Calculated properties

Within DFT-HSE06, Bi_As in zinc-blende InAs (charge state q = 0) is found to have an onsite force constant Φii of the bismuth atom along any direction of 9.3 eV/Å².